With DFT (PBEsol), we obtain for a neutral Cu vacancy (site 1 of 3) in Cu6TaNbTe8 (P-42m) (32-atom cell) an average outward breathing displacement of the defect's nearest neighbours of -0.057 Å and a maximum displacement of a host atom from its unrelaxed position of 0.061 Å.
Calculations on L10 FeNi (P4/mmm) with EAM (force field) (remark: doubtful: the cell and its end members may not have kept one structure) yield a ΔE$_{mix}$ vs. Fm-3m Ni and Fm-3m Fe of -5.284 meV atom⁻¹.
Calculations on a neutral vacant hydrogen site in BrClH$_2$Sr$_2$ (P4mm) (24 atoms per supercell, pure elements as reference) with PBE+D3 (remark: doubtful: it includes the strain energy of another functional's geometry) yield an energy of formation of 1.4 eV.
With r2SCAN meta-GGA, we obtain for a neutral indium-on-zirconium antisite defect (site 1 of 2) in InN$_4$ScZr$_2$ (R3m) (calculated in a cell of 32 atoms) an average outward breathing displacement of the defect's nearest neighbours of -0.003 Å and a maximum displacement of a host atom from its unrelaxed position of 0.037 Å.